- Ir (Fm-3m), cleavage through a sheet of interstitial H in the (111) plane, 3.91 H per nm² or 1 per 4 primitive cells of the plane, neutral cell, cut between atomic planes 2.22 Å apart: PBEsol on rescaled r2SCAN geometries change in the relaxed work of separation per H atom (its segregation energy from the crystal to the new surface, negative if it embrittles) -1.45 eV, relative change in the relaxed work of separation (from the pure crystal's) -17.1 %